compound; system; functional; remark; result
O at the Σ9 symmetric tilt GB in bcc W with boundary plane (114) and tilt axis [1-10]; interstitial dopant, areal concentration 1.17×10¹⁸ m⁻²; r²SCAN + Landauer transport; "this method missed its lab check on pure metals' clean boundaries; may not be converged"; "RA_doped − RA_clean 0.060 fΩ m²; specific resistance (resistance × area) 1.39 fΩ m²; mean electron reflection probability 54.7 %; specific Landauer conductance (per unit area) 0.3945 ×10¹⁵ S/m²"
Sn substituting for Ru at the Σ3 (111)[1-10] symmetric tilt grain boundary in CsCl-type RuAl; solute coverage of 3.24 nm⁻²; r²SCAN + Landauer transport; "this method missed its lab check on pure metals' clean boundaries; the solute hardly binds there; the solute's site lies off the boundary plane; may not be converged"; "RA_doped − RA_clean 0.31 fΩ m²; specific resistance (resistance × area) 1.81 fΩ m²; mean electron reflection probability 71.5 %; specific Landauer conductance (per unit area) 0.3953 ×10¹⁵ S/m²"
ruthenium at a Σ5 (001) twist grain boundary in face-centered cubic rhodium; solute in place of Rh, solute density per area 1.38 nm⁻²; LAK + Landauer transport; "the same calculation in r2SCAN missed its lab check on pure metals' clean boundaries; may not be converged"; "RA_doped − RA_clean 0.014 fΩ m²; specific resistance (resistance × area) 0.389 fΩ m²; mean electron reflection probability 48.3 %; specific Landauer conductance (per unit area) 1.241 ×10¹⁵ S/m²"
interstitial O atom at the boundary between fcc Ir grains meeting on (1 -4 1)/(-11 -4 5), asymmetric Σ27, 35.4°; site at rank 3 of 123 in descending stability according to a machine-learned interatomic potential, solute atoms per area 1.06 nm⁻²; r²SCAN + Landauer transport; "this method missed its lab check on pure metals' clean boundaries; the solute changed the boundary's structure"; "RA_doped − RA_clean 0.001 fΩ m²; specific resistance (resistance × area) 0.623 fΩ m²; mean reflection coefficient for electrons arriving from the (1 -4 1) grain 56.3 %; mean reflection coefficient for electrons arriving from the (-11 -4 5) grain 55.5 %; specific Landauer conductance (per unit area) 0.8974 ×10¹⁵ S/m²"